First-principles data

compound  symmetry  theory  CIE 1976 lightness  CIE 1976 a* coordinate  CIE 1976 b* coordinate  chroma (C*ab)
CuCo5S8  F-43m  r²SCAN  71  -2  1  2
BaAu2BiP (barium gold bismuth phosphide)  P21/m  r²SCAN+rVV10  73  -4  0.00  4